{"formula": "α-cristobalite SiO2(101) slab bearing 4.9 single silanols (≡Si-OH) per square nanometer of surface", "case": "band of the O-H stretch of weakly hydrogen-bonded OH bonded to Si (one mode per cell) at the reacting site before the step O-MoCl4* + H2O → O-MoCl3(OH)* + HCl (earlier: MoCl5 binds at O-H and loses Cl as HCl), A_cell = 1.6 nm²", "xc": "PBEsol", "mean length of the stretching bonds [Å]": 0.985}
{"formula": "(10-10) surface of β-Si3N4 bearing 4.5 NH2 and 4.5 NH per square nanometer", "case": "band of the N-H stretch of hydrogen-bonded NH bonded to Hf and Si (one mode per cell) at the reacting site after the step N-H* + HfCl4 → N-HfCl3* + HCl, A_cell = 1.3 nm²", "xc": "r2SCAN+rVV10", "remark": "the product may have lower forms", "mean length of the stretching bonds [Å]": 1.021, "Cartesian force constant between the bond's two atoms (along the bond) [eV/Å²]": 38.3, "hydrogen-bond length from H to N [Å]": 2.11}